First-principles data

monoclinic PuPbTl₂Br₈ (P2/m, no. 10) by r2SCAN+rVV10 → spacing between the uppermost valence band and the next one of like spin 0.16 eV
monoclinic WCa₂O₅ (P2₁/c, no. 14) by r²SCAN → electron DOS effective mass 4.0 m_e, conduction band effective density of states N_c at 300 K 2e+20 cm⁻³, gap to the next-higher conduction band 0.00 eV, hole effective mass 5.5 m_e, effective hole mass for density of states calculations 5.2 m_e, effective valence band density of states (300 K) 3e+20 cm⁻³
Ba4SrCa5 (P4/mmm) by r²SCAN → average Bader charge of Ba 0.64 e, average Bader charge of Sr 0.87 e, average Bader charge of Ca -0.69 e
tetragonal Al₂AsP (P4̄m2, no. 115) by r²SCAN → principal component of the electric field gradient at the aluminum site -0.17 ×10²¹ V/m², Al-site field-gradient asymmetry parameter 0.83, magnitude of the Al quadrupole coupling constant 0.603 MHz, highest Al NQR frequency 0.164 MHz, principal component of the electric field gradient at the arsenic site 1.40 ×10²¹ V/m², As-site field-gradient asymmetry parameter 0.00